First-principles data

Formula  Theory  Result
potassium magnesium hydride (100) on top of lithium hydride (100)  r2SCAN+rVV10  shortest distance across 1.91 Å
silica(001) [P4₁2₁2] on top of aluminum fluoride (011̄2)  r2SCAN+rVV10  shortest distance across 1.67 Å; interface dipole -0.721 eV
titanium aluminide (110) on top of silver copper sulfide (010)  r2SCAN+rVV10  shortest distance across 2.44 Å; interface dipole -0.514 eV
Co₂MnAl(111) on top of yttrium orthosilicate (101̄)  r2SCAN+rVV10  shortest distance across 1.91 Å; interface dipole 0.472 eV
Ti₂AlN(0001) on top of lanthanum oxytelluride (101)  r2SCAN+rVV10  shortest distance across 1.94 Å; interface dipole 3.74 eV
I4/mmm Rb2CaH4(001) on I-42d SiO2(110), fit 2  r2SCAN+rVV10  shortest distance across 1.47 Å
niobium diselenide (0001) on top of tetragonal barium titanate (100)  r2SCAN+rVV10  shortest distance across 3.39 Å; interface dipole 2.52 eV
Fm-3m ZrB12(111) on C2/c ZnSiO3(100)  r2SCAN+rVV10  shortest distance across 1.41 Å
tantalum carbide (100) on top of strontium peroxide (001)  r2SCAN+rVV10  shortest distance across 1.77 Å; interface dipole -0.775 eV
SrGa₄(101) on top of magnesium germanium arsenide (110), fit 2  r2SCAN+rVV10  shortest distance across 2.71 Å; interface dipole -2.32 eV
gold(100) on top of sodium bromide (100)  r2SCAN+rVV10  shortest distance across 3.24 Å; interface dipole 0.961 eV
Y₂BiO₂(001) on top of InGaSb₂(001) [zincblende (100)]  r2SCAN+rVV10  shortest distance across 3.10 Å; interface dipole 0.0220 eV